* InEt3 adsorbed on amorphous InGaZnO4 with 6.9 OH per nm², coverage 0.86 per nm², intact: ωB97M-V//r2SCAN+rVV10 (remark: not checked against measurements; one small patch, and a learned potential made the glass; the surface is metastable, as it has a lower form) adsorption energy, defined as E(adsorbate/surface) − E(surface) − E(free adsorbate) -1.55 eV
* Ir(C2H4)2(acac) on Ir(211), acac: acetylacetonate: RPBE//rev-vdW-DF2 (remark: the same calculation in rev-vdW-DF2 missed its lab check) energy of adsorption (negative = exothermic) -0.46 eV, ΔEf [Ir(s), CH4(g), H2O(g), H2(g) reference] 11.21 eV
* Rh(111) with adsorbed SiH3OC(CH3)(CHC(CH3)(O)): RPBE//rev-vdW-DF2 (remark: the same calculation in rev-vdW-DF2 missed its lab check; a lower, chelated state may have been missed; some starts fell apart, so it may be short-lived) energy of adsorption (negative = exothermic) 0.31 eV, formation energy w.r.t. CH4(g) + H2O(g) + SiH4(g) + H2(g) 6.51 eV
* H2S on an initially clean (110) surface of In0.5Ga0.5As, adsorbed without dissociation, 0.69/nm²: RPBE-D3//r2SCAN+rVV10 (remark: the same calculation in r2SCAN+rVV10 missed its lab check; the alloy is an ordered stand-in) adsorption energy, defined as E(adsorbate/surface) − E(surface) − E(free adsorbate) -0.68 eV
* SiH2(NHtBu)2 adsorbed on Ru(0001), with a quarter layer of O in hcp hollows (2×2), adsorbed without dissociation, 0.57/nm²: vdW-DF2 (remark: not checked against measurements; at best metastable, as a reacted form is lower in r2SCAN+rVV10) adsorption energy, defined as E(adsorbate/surface) − E(surface) − E(free adsorbate) -1.28 eV
* Si2Cl6/TiN(111) (Ti-terminated, clean), adsorbed without dissociation, 1.08/nm²: r2SCAN+rVV10 (remark: this method missed its lab check; the slab's magnetism is unchecked; the slab's magnetism is probably much exaggerated; at best metastable, as a reacted form is lower in r2SCAN+rVV10) adsorption energy, defined as E(adsorbate/surface) − E(surface) − E(free adsorbate) -0.89 eV
* H2 on an initially clean (110) surface of NiAl, adsorbed without dissociation, 1.08/nm²: r2SCAN+rVV10 (remark: this method missed its lab check) adsorption energy, defined as E(adsorbate/surface) − E(surface) − E(free adsorbate) -0.08 eV
* HNEt2 adsorbed on hydroxylated anatase TiO2(001), with 4.7 terminal OH per nm², coverage 0.78 per nm², intact: rev-vdW-DF2//r2SCAN+rVV10 (remark: not checked against measurements; the real surface's reconstruction is left out; at best metastable, as a reacted form is lower in r2SCAN+rVV10) adsorption energy, defined as E(adsorbate/surface) − E(surface) − E(free adsorbate) -0.97 eV